First-principles data

- NbS$_{8}$Ta$_{2}$W (P3m1, #156): r2SCAN+rVV10 DOS within ~0.4 eV of E$_{F}$ 0.489 states/eV per atom
- AlGa$_{2}$LaMg (I-4m2, #119): TM DOS within ~0.4 eV of E$_{F}$ 0.430 states/eV per atom
- NbRu$_{6}$Ta$_{2}$Ti$_{3}$ (I4/mmm, #139), point defect Nb$_{Ta}^{×}$, 24 atoms per supercell: DFT (r2SCAN) DOS within ~0.4 eV of E$_{F}$ 1.043 states/eV per atom
- Cu$_{6}$Ga$_{6}$Y (C2/m, #12), point defect Hg$_{Ga}$ (site 3 of 3), on 1 of 12 sublattice sites: DFT (PBEsol) DOS within ~0.4 eV of E$_{F}$ 0.266 states/eV per atom
- Ir$_{2}$Si (Pnma, #62): DFT (r2SCAN) DOS within ~0.4 eV of E$_{F}$ 0.450 states/eV per atom
- FeMn$_{3}$Ni$_{12}$ (Cmmm, #65), point defect V$_{Ni}^{×}$ (site 4 of 5), 32 atoms per supercell: DFT (PBEsol) DOS within ~0.4 eV of E$_{F}$ 1.057 states/eV per atom, spin polarization near the Fermi level 5.29 %, net magnetic moment of the simulation cell (spin only) 37.02 μB, largest atomic spin magnetic moment 3.196 μB
- Al$_{6}$FeZn$_{2}$ (P-62m, #189): DFT (PBEsol) DOS within ~0.4 eV of E$_{F}$ 0.433 states/eV per atom
- Mn6Cu5AuGa6 (C2/m), close pair: DFT (PBEsol) DOS within ~0.4 eV of E$_{F}$ 0.579 states/eV per atom, spin polarization near the Fermi level -31.70 %, net magnetic moment of the simulation cell (spin only) 35.3 μB, largest atomic spin magnetic moment 3.096 μB, pair association energy (negative favors association) -0.077 eV